Calculations on MgCoTeO6 (space group P312) with r²SCAN+U yield an E_form of -1.54 eV/atom. Calculations on AuAsO2 (space group C2) with r²SCAN+rVV10 yield an E_form of -0.81 eV/atom. Calculations on GeP (germanium monophosphide) (space group R3m) with r²SCAN+rVV10 yield an E_form of -0.01 eV/atom. Experiment gives GeP (C2/m) a formation enthalpy of -21 kJ/mol, or -0.109 eV/atom (298.15 K). With r2SCAN, we obtain for YZrMn17 (space group P1) an E_form of 0.00 eV/atom. With r²SCAN+rVV10, we obtain for CsCrSe3 (space group P-1) an E_form of -0.86 eV/atom. With r²SCAN+rVV10, we obtain for Rb3PaS8 (space group I-42m) an E_form of -1.20 eV/atom. With r²SCAN+U, we obtain for Ce2Ti2O7 (space group Fd-3m) an E_form of -3.62 eV/atom. With r2SCAN, we obtain for KPbInF6 (space group Imma) an E_form of -2.74 eV/atom.